DFT results

formula; space group; case; functional; remark; electron affinity [eV]
Al2BAs3; I-4m2; (100) surface, 9.4 Å film; HSE06; -; 4.66
SnSSe; C2/m, #12; ultrathin sheet, 2-layer; r²SCAN+D3(BJ)-ATM; -; 5.24
(001)-oriented orthorhombic perovskite YInO3 surface; -; 5.5 Å thick film; r2SCAN; -; 3.65
(11-20)-oriented YAgOSe surface; R-3m, #166; 7.9 Å thick film; HISS; -; 3.53
(100)-oriented Cd2SSe surface; Pmmn, #59; 7.8 Å thick film; HSE06; -; 4.62
(11-20)-oriented ScSb surface; P63/mmc, #194; 8.2 Å thick film; HSE06; doubtful: this k-mesh is coarse for a metal; 4.22
SrGeTeO6; P312; (11-20) surface, 5.1 Å film; HSE06; -; 3.20
(010)-oriented K2Ti2O5 surface; C2/m, #12; 7.5 Å thick film; PBEsol; -; 1.89
Cs5HF4; I4/m; (110) surface, 6.7 Å film; PBEsol; -; 0.69
Li2ReBr6; P-31m, #162; ultrathin sheet, 2-layer; vdW-DF2; not the ground state; 5.77
(11-20)-oriented GaAl3P3As surface; P3m1, #156; 5.8 Å thick film; r2SCAN; -; 4.42
UB2O6; -; Be_B in a sheet, on 1 of 6 sublattice sites; HSE06; -; 8.21